1. amorphous In-Ga-Zn oxide (In:Ga:Zn = 1:1:2), hydroxyl's O at interstitial H (charge +1): LAK on r2SCAN geometries (remark: such values missed their lab check; a learned potential made the glass; some sites include a lasting rearrangement of the glass) size of the quadrupole coupling C_Q of ¹⁷O (mean over the 6 sites where it's bonded to 1 In and 2 Zn) 5.69 MHz